Calculated properties

According to PET-OMat, anharmonic (SCPH), on a structure that the potential relaxed and DFT didn't, La2 Mg1 O6 Zr1 (P2_1/c) (temperature: 300) has an anharmonicity measure σ^A at room temperature without zero-point motion (SCPH, machine-learned potential) of 0.22.